DFT results

| Formula | Space group | System | Method | Volume strain ε$_{V}$ [%] |
|---|---|---|---|---|
| ordered Ga$_{0.8}$Al$_{0.2}$P | I-4m2 | at p = 1.5 GPa | r2SCAN | -1.628 |
| AgRbSiCl$_{6}$ | P312 | at p = 1 GPa | HSE06 | -6.286 |